Computed values

At the DFT (LDA) level, Sc7YN8 (No. 65) shows a calculated density of 4.730 g/cc, a mean nearest-neighbour (NN) spacing of 2.200 Å, a lattice parameter a of 6.353 Å, a unit-cell edge length b of 17.95 Å, a cell parameter along the c axis of 3.174 Å and a mean distance between the yttrium site and the 6 closest atoms of 2.307 Å.
At the DFT-PBEsol level, Nb2S5 (No. 25) shows a calculated density of 3.718 g/cc, a mean nearest-neighbour (NN) spacing of 2.331 Å, a lattice parameter a of 4.653 Å, a unit-cell edge length b of 8.852 Å, a cell parameter along the c axis of 7.506 Å and an avg. 1NN shell distance (S site) of 2.386 Å.
According to DFT-PBEsol, PtSi5C5Sn (No. 156) has a calculated density of 5.768 g/cc, a mean nearest-neighbour (NN) spacing of 1.935 Å, a lattice parameter a of 3.167 Å, a cell parameter along the c axis of 17.05 Å and a mean distance between the platinum site and the 4 closest atoms of 2.376 Å.
According to DFT (r2SCAN), ZrMoSi4 (No. 67) has a calculated density of 5.534 g/cc, a mean nearest-neighbour (NN) spacing of 2.593 Å, a lattice parameter a of 4.643 Å, a unit-cell edge length b of 8.156 Å, a cell parameter along the c axis of 9.494 Å and a mean distance between the zirconium site and the 10 closest atoms of 2.780 Å.